DFT results

crystal; case; theory; remark; gain in integrated IR intensity per cell, taken as that of one line of matching height [km/mol]
otherwise H-covered Si(001)-2×1; gain peak (mostly the antisymmetric Si-H stretch of SiH3 bonded to Ge) in the infrared difference spectrum (after less before, reacting groups only, field normal to the surface, 20 cm-1 line width) of the step Si2H6(g) → SiH3* + SiH3* (at neighbouring atoms of two dimers in one row (bare Ge and bare Ge)), 2.4 nm² cell; r²SCAN+rVV10; "not checked against measurements; this method's intensities are noisy on Si and Ge, and weak ones by twofold or more; the product may have lower forms"; 27
amorphous SiO2 with 4.1 OH/nm²; gain peak (mostly the O-H stretch of OH bonded to Si) in the infrared difference spectrum (after less before, reacting groups only, field normal to the surface, 20 cm-1 line width) of the step O-H* + SiH3(NiPr2) → O-SiH3* + HNiPr2, 1.5 nm² surface cell; r²SCAN+rVV10; "not checked against measurements; one small patch, and a learned potential made the glass; the product may have lower forms"; 5.0